SevenNet-l3i5 (machine-learned potential) run on InGa3AlP5 (No. 160) (remark: without LO-TO splitting) finished: top zone-centre optical mode = 398 cm⁻¹
DFT (PBEsol) run on Be3ZnSeTe3 (No. 6) (remark: without LO-TO splitting) finished: top zone-centre optical mode = 521 cm⁻¹
vdW-DF2 run on LiSePS (No. 6) (remark: without LO-TO splitting) finished: top zone-centre optical mode = 478 cm⁻¹
r2SCAN+rVV10 run on SnGe3S4 (No. 6), -2.4% isotropic strain within the (001) plane (remark: without LO-TO splitting) finished: top zone-centre optical mode = 326 cm⁻¹